According to rev-vdW-DF2, SiCl3 on Si-terminated tetragonal MoSi2(112) in the presence of preadsorbed oxygen (12.1 × 10¹⁴ atoms/cm²) (surface cell area 1.24 nm²) (remark: this method missed its lab check on clean surfaces; the surface itself rearranges; the layer rearranges into a lower form than its reference; an adsorbed state may be short-lived; may include a further rebuilding of the surface) has a change in adsorption energy from the clean surface (positive if weaker) of 0.58 eV.

At the optB88-vdW//rev-vdW-DF2 level, MoO2Cl adsorbed on Mo(110) with an O precoverage of 8.0 nm⁻² (surface cell area 1.12 nm²) (remark: the same calculation in rev-vdW-DF2 missed its lab check on clean surfaces; the layer rearranges into a higher form than its reference, and a lower one may exist; an adsorbed state may be short-lived) shows a change in adsorption energy from the clean surface (positive if weaker) of 1.34 eV.

According to optB88-vdW//rev-vdW-DF2, H2 adsorbed on Ru(0001) precovered with 1.3 (EtCp) per nm² (1.59 nm² cell) (remark: the same calculation in rev-vdW-DF2 missed its lab check on clean surfaces; an adsorbed state may be short-lived; it may split as it lands; the clean surface's cell may differ in width) has a change in adsorption energy from the clean surface (positive if weaker) of 0.03 eV.

At the optB88-vdW//rev-vdW-DF2 level, Co(CO)3 on Si-precovered (16.1 nm⁻²), Si-terminated CoSi2(111) (surface cell area 1.12 nm²) (remark: the same calculation in rev-vdW-DF2 missed its lab check on clean surfaces; an adsorbed state may be short-lived) shows a change in adsorption energy from the clean surface (positive if weaker) of 0.79 eV.

According to optB88-vdW//rev-vdW-DF2, RhCp(CO)2 adsorbed on Rh(111) precovered with 5.1 O per nm² (surface cell area 1.57 nm²) (remark: the same calculation in rev-vdW-DF2 missed its lab check on clean surfaces; it may split as it lands) has a change in adsorption energy from the clean surface (positive if weaker) of 0.40 eV.

At the rev-vdW-DF2 level, Ni(acac)2 adsorbed on Al/Ni-terminated NiAl(110) precovered with 7.3 CH3 per nm² (1.64 nm² cell, acac: acetylacetonate) (remark: this method missed its lab check on clean surfaces; it binds differently on the clean surface) shows a change in adsorption energy from the clean surface (positive if weaker) of 0.88 eV.

At the RPBE//rev-vdW-DF2 level, a RuO4 adsorbate on Al-terminated RuAl(100) bearing 22.3 Ru atoms nm⁻² (surface cell area 1.07 nm²) (remark: the same calculation in rev-vdW-DF2 missed its lab check on clean surfaces; the program warned about an electronic state; it may split as it lands; the surface itself rearranges; the layer is metastable) shows a change in adsorption energy from the clean surface (positive if weaker) of -0.43 eV.

According to RPBE//rev-vdW-DF2, atomic H coadsorbed with 5.0 preadsorbed P atoms per nm² on Ir(111) (surface cell area 1.61 nm²) (remark: the same calculation in rev-vdW-DF2 missed its lab check on clean surfaces; the clean surface's cell may differ in width) has a change in adsorption energy from the clean surface (positive if weaker) of 0.14 eV.